4H-silicon carbide, W interstitial defect, 4H polytype, charge +3, spin 1/2, about Cs symmetry, nucleus: C with 4 Si at 1.89 to 2.04 Å and 1 W at 2.17 Å, 2.17 Å from the atom with the most spin, mean of 2 alike by hybrid DFT (HSE06) → A(¹³C) principal value (smallest in magnitude) -3.37 MHz, principal ¹³C hyperfine coupling constant of intermediate magnitude -4.17 MHz, ¹³C hyperfine tensor eigenvalue with the largest absolute value 13.0 MHz, core contribution to A$_{iso}$(¹³C) -5.97 MHz